Computed values

With GGA-PBEsol, we obtain for a (100) thin film of HfAgZn (about 8 Å thick (on the ordered crystal's own axes), with Pd for the outermost Ag) a mean distance to the nearest neighbour of 2.640 Å, a height between the outermost atoms of 6.576 Å and a distance from a replaced site to the nearest atom of the rest of the film of 2.504 Å.

Calculations on BeZn3S4 (I-42m) with GGA-PBEsol yield a lowest optical phonon at the zone centre (negative if imaginary) of 100.5 cm⁻¹.

With PBEsol+D3(BJ), we obtain for InGaAl4As6 (Cm) (remark: doubtful: it includes the strain energy of another functional's geometry) an energy of mixing from InAl2As3 and GaAl2As3 in the Imm2 structure of 2.756 meV/atom.

Calculations on the (001) surface of CrBr2 (P42/mnm) (5.6 Å film) with HISS yield a net moment of 1.33 μB/atom.

Calculations on PdV2Te6 (C2/m) with r2SCAN+rVV10 yield a net moment of 0.37 μB/atom.

With Stillinger-Weber (force field), we obtain for CdHg2SeTe2 (Cmc21) a lowest optical phonon at the zone centre (negative if imaginary) of 44.59 cm⁻¹.

Calculations on SnGeSSe3 (Cm) with PET-MAD-S 1.6+D3(BJ) (machine-learned potential) yield a lowest optical phonon at the zone centre (negative if imaginary) of 46.66 cm⁻¹.

Calculations on a neutral S vacancy (site 2 of 2) in a sheet of Pt3TeS4Se (36-atom cell) with rev-vdW-DF2 (remark: doubtful) yield an ionization energy of 5.16 eV.

With HISS, we obtain for the (10-10) surface of VRu3 (P63/mmc) (9.3 Å film) a density of states within about 0.2 eV of the Fermi level of 0.671 states/eV per atom.

With GGA-PBEsol, we obtain for Pt substituting for Ni in Sc4Ni2ZnGa (R-3m) (1 in 8) a density of states within about 0.4 eV of the Fermi level of 0.705 states/eV per atom.

With GGA-PBEsol, we obtain for the neutral Vac_Ni defect (9-fold site) in Sc3Ni2In4 (P-6) (27-atom cell, from the pure elements) a defect formation energy of 1.65 eV.

Calculations on the Si_C defect in TiMnGaC (P-6m2) (1 in 8) with r2SCAN+rVV10 yield a density of states within about 0.4 eV of the Fermi level of 0.497 states/eV per atom, a spin polarisation near the Fermi level of 6.68 %, a net spin moment of the cell of 17.42 μB and a largest spin moment on one atom of 2.983 μB.

With TM, we obtain for the (110) surface of LuFeNO (P4/mmm) (4.6 Å film) (remark: doubtful: it includes the strain energy of another functional's geometry) a surface energy of 0.96 J/m2.

Calculations on Zn4S2SeTe (P3m1) with r²SCAN yield a lattice constant a of 3.985 Å and a lattice constant c of 26.18 Å.

With GGA-PBEsol, we obtain for YNi4P2 (P42/mnm) an energy of formation of -0.91 eV/atom.

With r2SCAN+rVV10, we obtain for substitutional vanadium on the Ir site in B2 IrAl (1 in 16) a substitution energy of 0.91 eV.